Computed values

r2SCAN predicts that a (101̄0) slab of Cu₂TiO₃ in P6₃/mmc, #194 has an ionization energy of 5.52 eV.